First-principles data

[TASK] CaSnO3 (space group R-3), -4.5% biaxial strain in the (0001) plane, other dimensions held: computed minimum direct band gap = 6.054 eV
[DFT-r2SCAN] Ga2B2P3Sb (space group R3m), on the lattice of Al2B2P3Sb: computed minimum direct band gap = 0.778 eV